We ran HSE06@PBE on ordered CaI₀.₂₅Br₁.₇₅ (#8) and found that its calculated band gap is 5.19 eV.